Simulation summary

Formula & Theory & Remark & ΔE$_{rxn}$ (electronic) [eV] & Free energy change of the reaction at 200 °C, 1 bar of each gas [eV] & Free energy change of the reaction at 300 °C, 1 bar of each gas [eV] & Free energy change of the reaction at 400 °C, 1 bar of each gas [eV] \\
\hline
reaction Mo(CH2CHCH2)Cp(CO)2(g) + 1/8 (CH3)3CNH2(g) → Mo(s) + 11/4 CH3CCH(g) + 1/8 CH3CN(g) + 2 CO(g) & optB88-vdW//rev-vdW-DF2 & this method missed its lab check, putting depositions too far uphill & 6.25 & 2.84 & 2.20 & 1.57 \\
reaction RuCp2(g) + 25/3 O3(g) → Ru(s) + 10 CO2(g) + 5 H2O(g) & RPBE//rev-vdW-DF2 & this method missed its lab check, putting depositions too far uphill & -64.16 & -67.54 & -68.34 & -69.12 \\